tetragonal Al2Sr3O6 in #139 by r2SCAN+rVV10 => hole effective mass m_h* harmonically averaged over directions 1.083 m₀
IrInS in Pmn21 by mBJ => hole effective mass m_h* harmonically averaged over directions 0.612 m₀
hexagonal ZnCsAs in #187 by LAK => hole effective mass m_h* harmonically averaged over directions 0.195 m₀
monoclinic Ga2Li2STe3 in #5 by r2SCAN+D3(BJ)-ATM => hole effective mass m_h* harmonically averaged over directions 0.428 m₀
orthorhombic Pb3SnCaS5 in #44 by DFT (PBEsol) => hole effective mass m_h* harmonically averaged over directions 0.201 m₀, max. Γ phonon freq. (computed cell) 246.9 cm⁻¹
tetragonal In6ZnSiN8 in #111 by r2SCAN+D3(BJ)-ATM (remark: doubtful: the gap is so narrow that the bands may be inverted) => hole effective mass m_h* harmonically averaged over directions 0.126 m₀
orthorhombic AlB2PAs2 in #44 by DFT (PBEsol) => hole effective mass m_h* harmonically averaged over directions 0.259 m₀, Voigt–Reuss–Hill shear modulus 82.22 GPa, Young's modulus (Voigt–Reuss–Hill average) 199.6 GPa, Poisson's ratio ν_H in the Hill approximation 0.214, empirically predicted hardness H_V 12.41 GPa
rhombohedral GaIn3Mg2O8 in #166 by r2SCAN meta-GGA => hole effective mass m_h* harmonically averaged over directions 1.366 m₀
ZnAc2O4 in I4/mmm by DFT (PBEsol) => hole effective mass m_h* harmonically averaged over directions 0.681 m₀, Voigt–Reuss–Hill shear modulus 66.46 GPa, Young's modulus (Voigt–Reuss–Hill average) 173.3 GPa, C11 242.1 GPa, C12 91.95 GPa
monoclinic Al2Ag2SSe3 in #5 by DFT-LDA => hole effective mass m_h* harmonically averaged over directions 0.387 m₀
trigonal SnB2O3Br2 in #157 by rVV10 (remark: doubtful: the gap is so narrow that the bands may be inverted) => hole effective mass m_h* harmonically averaged over directions 0.718 m₀
trigonal MgSrAsH in #156 by r2SCAN meta-GGA => hole effective mass m_h* harmonically averaged over directions 0.473 m₀
tetragonal AgBS2 in #122 by DFT (PBEsol) => hole effective mass m_h* harmonically averaged over directions 0.704 m₀, Voigt–Reuss–Hill shear modulus 24.00 GPa, Young's modulus (Voigt–Reuss–Hill average) 66.92 GPa, C11 154.5 GPa, C12 92.51 GPa
orthorhombic TaRb3S2Se2 in #42 by r2SCAN meta-GGA => hole effective mass m_h* harmonically averaged over directions 1.426 m₀
tetragonal PbHf3Ba4O12 in #123 by AK13 => hole effective mass m_h* harmonically averaged over directions 0.646 m₀
orthorhombic Ca3GeF2 in #63 by MS1 (remark: doubtful) => hole effective mass m_h* harmonically averaged over directions 0.371 m₀